r2SCAN predicts that the IrRu₂Sc₃(101̄0) surface (P3̄m1) (7.8 Å thick film) has an average nearest-neighbour interatomic distance of 2.656 Å, a film thickness t from the outermost nuclear positions of 6.452 Å and a minimum interatomic distance of 2.576 Å. PET-OMat-S (machine-learned potential) gives the Te_S defect (5-fold site) in MgLiCsS₂ (C2/m) (sublattice concentration 1/12) a substitutional energy of 1.3 eV.